First-principles data

Formula  Space group  Case  Theory  Lattice heat conductivity [W/(m K)]  Isotopically pure lattice thermal conductivity [W/(m K)]  κ_lat (grain size 100 nm) [W/(m K)]  Lattice heat diffusivity [mm²/s]  Constant-volume heat capacity [MJ/(m³ K)]  Anharmonic phonon linewidth as a percentage of phonon frequency (weighted by heat capacity)
NiMn2O6  P-31m  at 600 K  r2SCAN+U  6.7  6.7  5.3  1.7  4.03  2.5
ZnAlON  Pca21, No. 29  T = 600 K  DFT (r2SCAN)  12  13  6.2  3.6  3.39  1.8